- BaSr2RhO5 [Immm]: r2SCAN shifted to the HSE06 gap refractive index at 589 nm (along a) 1.04, refractive index at 589 nm (along b) 2.19, refractive index at 589 nm (along c) 2.23
- Fr2NiBr5 [I4mm]: r2SCAN+U+rVV10 shifted to the HSE06 gap refractive index at 589 nm (across c) 1.40, refractive index at 589 nm (along c) 1.60
- BaCu2GeSeS3 [P1]: r2SCAN shifted to the HSE06 gap refractive index at 589 nm (nearly perpendicular to the bc plane) 2.54, refractive index at 589 nm (nearly perpendicular to the ab plane) 2.57, refractive index at 589 nm (along b) 2.71
- Sr3In2P4 [Pnnm]: r2SCAN+rVV10 shifted to the HSE06 gap refractive index at 589 nm (along a) 3.07, refractive index at 589 nm (along b) 3.34, refractive index at 589 nm (along c) 3.28